Crystal	System	Method	Remark	Shortest Zr–O bond length [Å]	Longest Zr-O bond distance [Å]	Length of the Zr-F bond to the adsorbed species [Å]
clean monoclinic ZrO2(-111) surface	surface Zr atom (bonded to 6 O, and to F of the adsorbate; 1.6 Å below the adsorbate-free surface's top heavy atom; one of 2 alike) beside reacted ClF3 (split into ClF (on O and Zr) and 2 × F (on Zr)), adsorption density 0.75 nm⁻²	r2SCAN+rVV10	other products may be lower	2.08	2.23	2.08